{"compound": "amorphous Ga2O3", "system": "O atom (bonded to 3 Ga; 3.61 Å from the defect) at interstitial H (charge -1; as a hydroxyl; nearest metals Ga at 2.4 Å, Ga at 2.4 Å, Ga at 2.5 Å, Ga at 3.0 Å and Ga at 3.2 Å)", "method": "DFT (r2SCAN)", "remark": "such values missed their lab check; a learned potential made the glass; metals trap two of the electrons", "¹⁷O quadrupole coupling constant (C_Q) [MHz]": 5.37, "asymmetry parameter of the nuclear quadrupole interaction": 0.74}
{"compound": "amorphous In2O3", "system": "O atom (bonded to 3 In at 2.03 to 2.09 Å), defect-free, quenched sample 5", "method": "HSE06 on r2SCAN geometries", "remark": "such values missed their lab check; a learned potential made the glass", "¹⁷O quadrupole coupling constant (C_Q) [MHz]": 4.92}